Within r²SCAN, Rb2AuSb (Cmcm) is found to have a theoretical density of 5.36 g/cm3 and an E_coh of 2.47 eV/atom.
Co2Rb2O5 (Cmc2_1) was studied in r²SCAN+U, where its theoretical density equals 3.91 g/cm3.
Within r²SCAN+U, V5AlO10 (P-1) is found to have a theoretical density of 4.58 g/cm3 and a decomposition energy (negative if stable) of 13 meV atom⁻¹.
Sr7V2O14P4 (P-3m1) was studied in r²SCAN+U, where its theoretical density equals 3.98 g/cm3 and its decomposition energy (negative if stable) equals 58 meV atom⁻¹.
Within r²SCAN, Sr2Fe3As4 (Ccce) is found to have a theoretical density of 5.57 g/cm3, an E_coh of 3.88 eV/atom and a density of states at the Fermi level of 0.217 per eV per atom.
Within r²SCAN+U, VMnAsO6 (P312) is found to have a theoretical density of 4.87 g/cm3 and a decomposition energy (negative if stable) of 68 meV atom⁻¹.
Within r²SCAN+D4, HfTeO3F2 (P-1) is found to have a theoretical density of 7.55 g/cm3 and a decomposition energy (negative if stable) of 11 meV atom⁻¹.
Within GGA-PBE, PbBa3N (Pm-3m) is found to have a theoretical density of 6.06 g/cm3, a decomposition energy (negative if stable) of 35 meV atom⁻¹, an E_coh of 3.27 eV/atom and a density of states at the Fermi level of 1.32 per eV per atom.